{"compound": "Si2N2O", "space_group": "Cmc21", "system": "C on N's site next to C on N's site, in its lowest form at each charge", "method": "r²SCAN", "remark": "one charge would lose its carrier to a band; not checked against measurements", "transition level (0/2+) above E_v [eV]": -0.17, "rate of change with pressure of E_T − E_V for the (+2/0) level [meV/GPa]": 21, "rate of change with pressure of E_C − E_T for the (+2/0) level [meV/GPa]": 46}
{"compound": "ordered Mg₀.₇₅Cd₀.₂₅Te", "space_group": "P4̄3m", "system": "point defect Si_Mg, alloy with ordered site occupancies", "method": "HSE", "remark": "spin-orbit coupling matters here, and is left out; a charge may not be stable; the host's gap may be too narrow", "double donor level (+/2+) above E_v [eV]": 1.29, "double donor level (+/2+) below E_c [eV]": 1.46, "donor level (0/+) above E_v [eV]": 1.50, "donor level (0/+) below E_c [eV]": 1.26}